DFT results

Calculations on the neutral Se vacancy (site 1 of 2) in SnSSe (No. 160) (24-atom cell, chemical potentials of the pure elements) with HSE06 (remark: doubtful: it includes the strain energy of another functional's geometry) yield a formation energy of 1.22 eV.
Calculations on neutral Te on the Cd site (next to 4 S) in Cd3ZnS2Te2 (No. 25) (32-atom cell, chemical potentials of the pure elements) with LDA (remark: doubtful: it includes the strain energy of another functional's geometry) yield a formation energy of 2.94 eV.
With r²SCAN, we obtain for the neutral Ru vacancy in La2RuSi (No. 160) (28-atom cell, chemical potentials of the pure elements) a formation energy of 1.74 eV.
Calculations on neutral Co on the Al site (next to 6 Al and 4 Co) in ScCo4Al8 (No. 139) (26-atom cell, chemical potentials of the pure elements) with r²SCAN yield a formation energy of 0.88 eV.
Calculations on a neutral Sc-on-Ag antisite in Sc2AgSi2 (P4/mbm) (30-atom cell, from the pure elements) with r²SCAN yield a formation energy of -0.38 eV.
Calculations on a neutral B interstitial in SrAuZn3 (I4mm) (25-atom cell, from the pure elements) with r²SCAN yield a formation energy of 1.53 eV.
With SOGGA, we obtain for a neutral Pd vacancy (site 2 of 4) in Hf2ZrPd9 (P4/mmm) (24-atom cell, from the pure elements) (remark: doubtful: it includes the strain energy of another functional's geometry) a formation energy of 2.82 eV.
With MACE-MPA-0 (machine-learned potential), we obtain for the neutral Bi vacancy in LaBiTe (No. 62) (24-atom cell, chemical potentials of the pure elements) a formation energy of 0.82 eV.